Calculated properties

According to r²SCAN-D4//ωB97X-D3(BJ), the gas-phase dissociative ionization e⁻ + HONO → NO2 + H⁺ + 2 e⁻ (parent molecule: nitrous acid) has a reaction threshold energy from thermochemistry at 0 K of 16.56 eV.
At the r²SCAN-D4//ωB97X-D3(BJ) level, the gas-phase ion-pair formation e⁻ + AuMe(CNMe) → Au(CNMe)⁺ + CH3⁻ + e⁻ (CNMe: methyl isocyanide) (remark: not checked against measurements) shows a reaction threshold energy from thermochemistry at 0 K of 10.03 eV.
At the CCSD(T)//ωB97X-D3(BJ) level, dissociative electron attachment to gas-phase HfCl$_3$(NH$_2$) yielding Cl⁻ and HfCl$_2$(NH$_2$) (remark: not checked against measurements) shows a reaction threshold energy from thermochemistry at 0 K of 1.72 eV.
At the r²SCAN-D4//ωB97X-D3(BJ) level, e + TeOF$_3$ → F + TeOF$_2$+ + 2e (dissociative ionization, gas phase) (remark: not checked against measurements) shows a reaction threshold energy from thermochemistry at 0 K of 13.04 eV.
At the ωB97M-V//ωB97X-D3(BJ) level, the gas-phase electron-impact dissociative ionization e + SnH₂(OH)₂ → SnH(OH)₂⁺ + H + 2e (remark: not checked against measurements) shows a reaction threshold energy from thermochemistry at 0 K of 10.73 eV.
At the CCSD(T)//ωB97X-D3(BJ) level, Hf(SH)(g) + e⁻ → Hf(g) + SH⁻(g) (remark: not checked against measurements; an atom's spin-orbit lowering may be too small; the neutral has a lower form) shows a reaction threshold energy from thermochemistry at 0 K of 1.56 eV.
At the PBE0-D3(BJ)//ωB97X-D3(BJ) level, the gas-phase electron-impact dissociative ionization Si(NSi$_2$H$_6$) + e⁻ → NSi$_2$H$_6$⁺ (rearranged) + Si + 2e⁻ (remark: not checked against measurements) shows a reaction threshold energy from thermochemistry at 0 K of 10.30 eV.
At the CCSD(T)//ωB97X-D3(BJ) level, the gas-phase ion-pair formation e⁻ + CuBr → Cu⁺ + Br⁻ + e⁻ (remark: not checked against measurements) shows a reaction threshold energy from thermochemistry at 0 K of 7.76 eV.